First-principles data

intermetallic Mg2Pd2Au [C2/m]
functional: DFT (r2SCAN)
partial DOS of Pd 4d states at EF per eV and Pd atom: 0.20
partial DOS of Au 5d states at EF per eV and Au atom: 0.063

intermetallic PdAu3Ga3 [C2/m]
functional: DFT (r2SCAN)
partial DOS of Pd 4d states at EF per eV and Pd atom: 0.15
partial DOS of Au 5d states at EF per eV and Au atom: 0.070
partial DOS of Ga 4s states at EF per eV and Ga atom: 0.069
partial DOS of Ga 4p states at EF per eV and Ga atom: 0.30